First-principles data

| formula | symmetry | case | theory | remark | equilibrium activation energy of diffusion by Ti vacancies, from its most stable site (Ti-rich) [eV] | equilibrium activation energy of diffusion by Ti vacancies, from its most stable site (Si-rich) [eV] |
|---|---|---|---|---|---|---|
| pentatitanium trisilicide (Ti5Si3) | P6_3/mcm, No. 193 | dissolved W, chemical potentials bounded by the elemental phases or spontaneous vacancy formation, competing compounds not considered | RPBE on r2SCAN geometries | the same calculation in r2SCAN missed its lab check | 5.53 | 4.33 |